First-principles data

Q: What does r²SCAN give for Ni4 Pd1 (Immm)?
A: The magnetic moment is 0.68 μB per atom.

Task: estimate the r²SCAN result for Fe4 Ru1 V5 (P4/mmm).
Answer: magnetic moment 0.29 μB per atom

Q: What does r²SCAN give for Ir1 O5 Y1 (C2/c)?
A: The magnetic moment is 0.00 μB per atom.

Q: What does r2SCAN+U+rVV10 give for Cl3 F1 Rb2 V1 (Immm)?
A: The magnetic moment is 0.00 μB per atom.